Computed values

PBEsol run on ordered In0.4Ga0.4Al0.2Sb (space group I-4m2, no. 119) finished: enthalpy of formation = -0.1 eV per atom
HSE12s run on Ag3 Bi2 Cs1 Rb2 (space group R-3m, no. 166) finished: calculated maximum gap around the Fermi energy = 1.464 eV, calculated highest occupied to lowest unoccupied eigenvalue gap = 1.464 eV
rVV10 run on Hf3 S2 Se3 Te1 (space group Cm, no. 8), 2D sheet, 2-layer stack finished: energy of cleavage = 0.4 J m⁻²
PBEsol run on MgHgPbSiP4 (space group I-4) (remark: doubtful) finished: static dielectric constant κ = 19
r²SCAN run on Au6 Sc1 Zr2 (space group C2/m, no. 12), neutral Sc-on-Au antisite (Sc_Au) (next to 5 Au, 3 Sc and 2 Zr), periodic cell with 27 atoms (remark: doubtful: the average over energy may be far from the value at the Fermi level itself, and can even change the other way) finished: DOS near EF (about ±0.4 eV) = 0.551 states/eV per atom
TASK run on Zn3Ga2Se6 (space group R3), neutral Ga vacancy (site 2 of 2), 44-atom cell (remark: doubtful: the moment doesn't fit the electron count, so bands are partly filled on this k-mesh) finished: total spin moment per cell = 1.289 μ_B, largest local magnetic moment (spin contribution) = 0.221 μ_B
r²SCAN run on ordered Sr0.5Ca0.5Si2 (space group I-4m2, no. 119), Mg replacing Ca (Mg_Ca), substitution level 1/5 finished: length of lattice vector a = 4.350 angstrom, unit-cell parameter c = 13.60 angstrom, doped-site bond distance d_avg, averaged over the 12 nearest neighbours = 3.197 angstrom, lattice volume change on a per-atom basis = -0.781 %
PBEsol run on TaNi8 (space group I4/mmm), Fe substituting for Ni (next to 11 Ni and 1 Ta), 1 in 24 finished: energy of substitution = 0.1 eV